Simulation summary

| Crystal | Space group | System | Functional | Remark | Atomic spin population (Voronoi partitioning) [electrons] |
|---|---|---|---|---|---|
| hafnium(IV) oxide | No. 29 | Zr-vacancy pair (Zr_Hf–V_O), charge -1, spin 1/2, on the O site with 4 Hf at a mean 2.18 Å, about C1 symmetry, nucleus: Hf with 6 O at 2.04 to 2.22 Å, 3.36 Å from the atom with the most spin | PBEsol on HSE06 geometries | the electron may be partly the host's own | 0.094 |
| 4H-carborundum | - | Nb atom occupying a Si lattice site, 4H polytype, charge 0, spin 1/2, on the quasi-cubic site of Si, about C1 symmetry, nucleus: Si with 4 C at 1.85 to 1.89 Å, 3.16 Å from the atom with the most spin | PBEsol on HSE06 geometries | not fully relaxed | 0.017 |